Computed values

Calculations on the C_{O} defect in baddeleyite (ZrO₂) (charge +2, spin 1, on the O site with 3 Zr at a mean 2.09 Å, about C1 symmetry, nucleus: Zr with 6 O at 2.09 to 2.26 Å and 1 C at 2.37 Å, 2.37 Å from the atom with the most spin) with DD-PBE0 on HSE06 geometries (remark: this charge is never the stable one; the ground state is unsure; the isotropic part is numerically unsure by about 3 MHz; the isotropic part lacks core polarization) yield a ⁹¹Zr isotropic hyperfine coupling constant of -36.7 MHz.